gas-phase reaction YCl2Br → YCl2 + Br by r2SCAN-D4//PBE0-D3(BJ) (remark: not checked against measurements) -> bond-breaking enthalpy at 298 K 452.2 kJ/mol
gas-phase reaction GeMe3(O2CH) → GeMe3 + O2CH by ωB97M(2)//PBE0-D3(BJ) (remark: not checked against measurements) -> bond-breaking enthalpy at 298 K 449.0 kJ/mol
the gas-phase reaction NbMe5 → NbMe4 + Me by r2SCAN-D4//PBE0-D3(BJ) (remark: not checked against measurements) -> bond-breaking enthalpy at 298 K 185.2 kJ/mol
gas-phase reaction GeMe(NMe2)3 → GeMe(NMe2)2 + NMe2 by ωB97M(2)//PBE0-D3(BJ) (remark: not checked against measurements) -> bond-breaking enthalpy at 298 K 319.1 kJ/mol
gas-phase reaction Ge(allyl)Me3 → GeMe3 + allyl by ωB97M(2)//PBE0-D3(BJ) (remark: not checked against measurements) -> bond-breaking enthalpy at 298 K 280.7 kJ/mol
the gas-phase reaction GaMe2Br → GaMeBr + Me by ωB97M(2)//PBE0-D3(BJ) (remark: not checked against measurements) -> bond-breaking enthalpy at 298 K 316.5 kJ/mol
gas-phase reaction PtCp2 → PtCp + Cp by CCSD(T)//PBE0-D3(BJ) (remark: not checked against measurements) -> bond-breaking enthalpy at 298 K 342.0 kJ/mol
gas-phase reaction AlI3 → AlI2 + I by CCSD(T)//PBE0-D3(BJ) (remark: not checked against measurements) -> bond-breaking enthalpy at 298 K 323.6 kJ/mol